{"formula": "Si (silicon)", "case": "V_Si–Bi_Si center, lowest-energy configuration for each charge state", "xc": "DFT-HSE06", "remark": "the spin is unsure; it may have changed its form", "(0/-1) transition level above the valence band maximum under -2% biaxial (001) in-plane strain, for the lowest-energy orientation [eV]": 0.872}